| crystal | symmetry | theory | result |
|---|---|---|---|
| ordered Sn₀.₅Ge₀.₅C | Cmmm, #65 | r2SCAN meta-GGA | εs 11.5 |
| ordered Mg₀.₂Zn₀.₄Hg₀.₄Te | Imm2, #44 | r2SCAN+rVV10 | calculated VBM–CBM gap 0.80 eV |